- Tb4As3 (space group I-43d): r²SCAN+rVV10 volume 23.3 Å³ per atom
- Al4CuAs3TeSe (space group Imm2), temperature: 300, mass of: Se, mass: 127.6: Boltzmann equation in r²SCAN, with Se's mass set to 127.6 mean lattice thermal conductivity at 300 K by the Boltzmann equation in r2SCAN, with one element's mass changed 11.65 W/(m K), lattice thermal conductivity in its best direction at 300 K by the Boltzmann equation in r2SCAN, with one element's mass changed 14.87 W/(m K), lattice thermal conductivity in its worst direction at 300 K by the Boltzmann equation in r2SCAN, with one element's mass changed 5.63 W/(m K), ratio of the best direction's lattice thermal conductivity to the worst's at 300 K by the Boltzmann equation in r2SCAN, with one element's mass changed 2.64, mean lattice thermal conductivity with one isotope of each element at 300 K by the Boltzmann equation in r2SCAN, with one element's mass changed 11.91 W/(m K), mean width of the phonons, as a share of their frequency, at 300 K by the Boltzmann equation in r2SCAN, with one element's mass changed 0.68 %
- As2Te (space group R-3): HSE06+D3 density 6.47 g/cm³, energy above competing phases 191 meV/atom
- MoZr2 (space group P-3m1): r²SCAN+D4 shear modulus 28 GPa, Young's modulus 78 GPa
- ZrSc2NaO2N2 (space group P6_3/mmc): r²SCAN+rVV10 calculated band gap 0.27 eV
- RuAs4 (space group P-1): r²SCAN+rVV10 density 7.06 g/cm³, energy above competing phases 30 meV/atom, cohesive energy 4.04 eV/atom
- Te2Se (space group R3m): HSE06+D3 magnetic moment 0.00 μB per atom
- Ir2RuO6(210) surface (space group P4_2/mnm): r²SCAN surface energy 1.99 J/m²
- Bi2SnCa (space group I-42d): r²SCAN+rVV10 formation energy -0.23 eV per atom
- Ir2Sb3 (space group P6_3/mmc): GGA-PBEsol magnetic moment 0.00 μB per atom
- AlHgCsTe3 (space group C2/c): r²SCAN bulk modulus 22 GPa
- AuMgAgGeTe4 (space group I-4): r²SCAN volume 31.6 Å³ per atom
- Ta2CaNaO6 (space group Pmn2_1): r²SCAN calculated band gap 0.00 eV
- Ca5Li2Si4S8 (space group P-3m1): r²SCAN+rVV10 volume 21.3 Å³ per atom
- Ba3MgTe2S3 (space group P63/m): HSE calculated least direct gap 1.25 eV
- SrLa2O6 (space group C2/m): r²SCAN density 5.52 g/cm³, energy above competing phases 9 meV/atom, cohesive energy 5.75 eV/atom
- RuGd3N4 (space group Pmmm): r²SCAN magnetic moment 2.55 μB per atom
- Be6Si4CO12 (space group I-43m): r²SCAN magnetic moment 0.00 μB per atom
- AlB2-type ScB2, spin-orbit: if heavy: r²SCAN phonon-limited resistivity at 300 K along the best direction in r2SCAN, with any correction for spin-orbit coupling 8.37 μΩ cm, ratio of the highest to the lowest resistivity by direction in r2SCAN, with any correction for spin-orbit coupling 1.11, phonon-limited resistivity at 77 K by Ziman's formula in r2SCAN, with any correction for spin-orbit coupling 0.22 μΩ cm, rise of the phonon-limited resistivity with temperature at 300 K 0.556 % per K, Drude lifetime of the electrons at 300 K in r2SCAN, with any correction for spin-orbit coupling 18.2 fs, plasma energy in r2SCAN, with any correction for spin-orbit coupling 5.57 eV
- Be3Ti2Si (space group P6_3/mmc): r²SCAN bulk modulus 145 GPa
- Ge3Se2S (space group P2_1/m): r²SCAN+rVV10 formation energy -0.23 eV per atom
- CdO2 (space group P4_2/mnm): DD-RSH-CAM with spin-orbit coupling calculated excess of the least direct gap over the band gap by DD-RSH-CAM 0.08 eV
- MgThSe3 (space group Cmcm): r²SCAN calculated band gap 1.20 eV
- VNaO3 (space group R3c): r²SCAN density 3.78 g/cm³, energy above competing phases 64 meV/atom, cohesive energy 5.29 eV/atom; vs expt.: VNaO3 (β, metamunirite, Pnma): density 2.877 g/cm³ (synthetic, specific gravity)